crystal	space group	system	method	result
MgSn2O3	#59	atomically thin sheet, 1 layer	PBEsol+D3(BJ)	ionization potential 5.13 eV
Hf2TiN2	C2/m	-	HSE06	heat of formation -1.54 eV/atom
(11-20) RuNi surface	#156	3.9 Å film	HSE06	total magnetic moment per atom 1.00 μB per atom
(100) Cd2HgTe3 surface	#31	9.2 Å film	r2SCAN	CBM depth below vacuum 3.94 eV